Calculated properties

| Crystal | Symmetry | System | Method | Calculated smallest direct gap [eV] |
|---|---|---|---|---|
| NbO5Ta | No. 6 | +2% uniaxial strain along [001], other dimensions held | HSEsol | 4.194 |